Simulation summary

Calculations on the reaction Si-H* + Si2Cl6 → Si-Si(SiCl3)Cl2* + HCl (ligand exchange on a hydrogen-ended surface; SiCl3 = trichlorosilyl) on 4H-SiC(0001), with one H on each top Si atom (0.98 nm² cell) with RPBE//r²SCAN+rVV10 (remark: not checked against measurements; on the hexagonally stacked one of this polytype's two terraces) yield an initial-state adsorption energy ΔE_ads (negative if energetically favourable) of 0.24 eV, a net energy change from isolated reactants to isolated products of 2.03 eV, a relative energy of the adsorbed product state before desorption (separated reactants = 0) of 2.08 eV and a desorption energy of the gaseous byproduct of -0.05 eV.
Calculations on Ce-doped m-ZrO2 (P21/c), 9.38 cat% Ce (stress-free, one quasi-random Zr29Ce3O64 cell) with HSE06 hybrid DFT (remark: not checked against measurements) yield a calculated bandgap energy (counting any defect levels) of 4.2 eV.
With HSE06 hybrid DFT, we obtain for substitutional silicon on the zirconium site adjacent to an oxygen vacancy in m-zirconium oxide (in its lowest form at each charge) (remark: not checked against measurements) a formation energy relative to the unstrained crystal at -1.5% hydrostatic volume strain, defect charge 0 of 46 meV, a formation energy relative to the unstrained crystal at +1.5% hydrostatic volume strain, defect charge 0 of -49 meV, a formation enthalpy change of the defect in charge state 0 with -2% equibiaxial strain in the (001) plane of -185 meV, a formation enthalpy change of the defect in charge state 0 with +2% equibiaxial strain in the (001) plane of -56 meV, a change in defect formation energy at -1% strain under uniaxial stress along [100], charge state 0 of -12 meV and a change in defect formation energy at +1% strain under uniaxial stress along [100], charge state 0 of 10 meV.
With r²SCAN+rVV10, we obtain for one Fe adatom on free-standing monolayer 1H-MoS2 with a 21.8° pentagon/heptagon tilt grain boundary (S-S bonded) (at the transition state for passing through) a deformation energy of the sheet of 1.06 eV.
With ωB97M-V//ωB97X-D3(BJ), we obtain for the gas-phase dissociation SnMe3(OAc)⁻ (rearranged) → SnMe2(OAc) + CH3⁻ (remark: not checked against measurements; the ion is at best metastable) a ΔE of dissociation at 0 K of 2.86 eV.
With r2SCAN meta-GGA, we obtain for substitutional Al on the Ga site at a pure-edge threading dislocation (b = a) in GaN (gallium(III) nitride) [P6_3mc, No. 186] (Burgers vector 1/3⟨11-20⟩, line along [0001], glide plane (1-100), core structure: 5/7 ring, one defect per 10.4 Å of line) (remark: this method missed its lab check in Si) a defect–dislocation interaction energy, attraction counted as positive, Fermi energy 1.14 eV above the valence band edge of 0.18 eV and a defect–dislocation interaction energy, attraction counted as positive, Fermi energy 1.99 eV above the valence band edge of 0.18 eV.
Calculations on a surface Rh atom (bonded to H and 9 Rh; level with the adsorbate-free surface's top heavy atom; one of 6 alike) beside reacted SiH3(NiPr2) (split into C6H14NSi (on Rh) and 3 × H (on Rh)) on bare Rh(111) slab (coverage 1.01 per nm²) with r²SCAN ΔSCF on r²SCAN+rVV10 geometries (remark: its lab check passed, but had no case like this; other products may be lower) yield a Rh 3d5/2 binding energy (referenced to the Fermi level, calibrated to one measured line) of 306.83 eV, a binding energy offset of the rhodium 3d5/2 photoemission peak from the substrate's own peak of -0.39 eV, a Rh 3d5/2 core-level shift excluding final-state screening, relative to the same line of the substrate of -0.44 eV and a final-state (screening) contribution to the Rh 3d5/2 binding energy shift from the substrate line of 0.05 eV.
With ωB97M-V/C-PCM//B3LYP-D4, we obtain for the attack by the O atom of aqueous NH2OH on SiO2 (modeled by the Si(OH)2F-OSiH3 cluster) with rupture of the Si–O bond (3 further explicit waters, etchant at 1 mol/L, associative path) (remark: this method missed its lab check; the change with temperature is unreliable) a common logarithm of the transition-state theory (TST) rate per bond per second in 1 molar etchant at 80 °C of -0.4.
Calculations on the reaction Si2H6(g) + H* → SiH3* + SiH4(g) (exchange with a surface group; the molecule's Si atom gives one of its own H atoms to the leaving group, and takes the surface's) at a surface Si atom on hydrogen-terminated Si(001)-2×1 surface (2.36 nm² cell) with HSE06-D3(BJ)//r²SCAN+rVV10 (remark: not checked against measurements) yield a forward reaction barrier from the adsorbed state of 1.88 eV, a transition state energy with respect to the isolated reactants of 1.35 eV, an Ea,rev (from adsorbed products) of 1.94 eV and an effective energy barrier including the desorption step (largest climb from any state to any later state) of 1.88 eV.
Calculations on anatase TiO2 with 1 Sr for Ti and 2 Ta for Ti in 16 formula units (lowest arrangement found, stress-free, space group C2) with r²SCAN+rVV10 (remark: not checked against measurements) yield a largest O displacement magnitude u_max from ideal positions of 0.72 Å.
With r²SCAN ΔSCF on r²SCAN+rVV10 geometries, we obtain for a surface O atom (bonded to H and Si, and to Zr of the adsorbate; level with the adsorbate-free surface's top heavy atom) beside the adsorbed product of the step O-ZrCl3* + NH3 → O-ZrCl2(NH2)* + HCl (earlier: ZrCl4 binds at O-H and loses Cl as HCl) on α-cristobalite SiO2(101) with 4.9 single silanols per nm² (coverage 0.61 per nm²) (remark: its lab check passed, but had no case like this; the product may have lower forms) an O 1s BE (vs. E_vac of the adsorbate-free surface, one-point calibration to experiment) of 539.48 eV, a binding energy offset of the oxygen 1s photoemission peak from the substrate's own peak of 1.51 eV, an O 1s core-level shift excluding final-state screening, relative to the same line of the substrate of 1.32 eV and a final-state (screening) contribution to the O 1s binding energy shift from the substrate line of 0.19 eV.
Calculations on gaseous Ru(CO)4(NCMe) (name: (acetonitrile)tetracarbonylruthenium) with PBE0-D3(BJ)//ωB97X-D3(BJ) (remark: not checked against measurements) yield a vertical IE of 7.59 eV, an IE_ad of 6.61 eV, an adiabatic electron affinity (anion is a weakly bound complex of fragments) of 1.46 eV and an anion VDE (anion is a weakly bound complex of fragments) of 3.31 eV.
With r2SCAN meta-GGA, we obtain for an O atom (bonded to 3 Ga; 2.51 Å from the defect) at an O vacancy holding two H (charge 0; as two H on metals; the missing O was bonded to 2 Ga and 1 Zn; nearest metals Ga at 1.7 Å, Zn at 2.0 Å, Ga at 2.0 Å, Ga at 3.1 Å and In at 3.4 Å) in amorphous In-Ga-Zn oxide (In:Ga:Zn = 1:3:2) (remark: not checked against measurements; a learned potential made the glass; with the core hole its sign may differ) an initial-state contribution to the O 1s binding energy shift from the average over O atoms in the defect-free film of 0.15 eV and an initial-state O 1s core-level binding energy shift relative to the same atom in the defect-free structure of 0.16 eV.
With harmonic transition-state theory on r²SCAN+rVV10//rev-vdW-DF2, we obtain for the reaction TiCpNCl* → TiCpN* + Cl* on N/Ti-terminated TiN(100) (remark: the same calculation in rev-vdW-DF2 missed its lab check on barriers) a log10(kf/s⁻¹) at 200 °C of 0.3, a log10(kf/s⁻¹) at 300 °C of 2.5, a log10(kf/s⁻¹) at 400 °C of 4.1 and a log10 of the reverse rate constant in s⁻¹ at 300 °C, per site at unit coverages of 8.6.
Calculations on the second intermediate in the aqueous oxidation of the Si-Si bond of Si(SiH3)(OH)2-SiH3 (a cluster model of silicon) by H2O2 (3 further explicit waters, etchant at 1 mol/L, multistep oxidation; at this point: adduct) with B3LYP-D4/C-PCM yield a Si–Si distance to the leaving group of 2.358 Å.
With transition-state theory on rev-vdW-DF2//r²SCAN+rVV10, we obtain for the reaction [C6H6N]* + AlMe3 → Me* + [C6H6N]AlMe2* (AlMe3 = trimethylaluminium) at a full inhibitor layer of aniline (bound by aniline → C6H6N* + ½ H2; 1.9 per nm²) on bare Ru(0001) (1.57 nm² cell, gas at 10 Pa) (remark: not checked against measurements; a higher saddle may lie on the way; from a constrained structure, not a true saddle; the product can fall back, so it assumes a further step that takes 1 s; with estimated vibrations) a lg(r_net / s⁻¹) per site, competing pathways excluded, T = 150 °C of -2.4, a lg(r_net / s⁻¹) per site, competing pathways excluded, T = 250 °C of -3.1 and a lg(r_net / s⁻¹) per site, competing pathways excluded, T = 350 °C of -4.9.